* UAsS [P4/nmm]: DFT (PBE) density 9.46 g/cm³, energy above competing phases -92 meV/atom, cohesive energy 5.24 eV/atom, states at Fermi level 1.96 per eV per atom [lab value: density 9.326 g/cm³ (PbFCl type, X-ray diffraction)]
* NaAg$_4$F$_5$ (sodium silver fluoride) [I4/m]: r2SCAN meta-GGA magnetic moment 0.00 μB/atom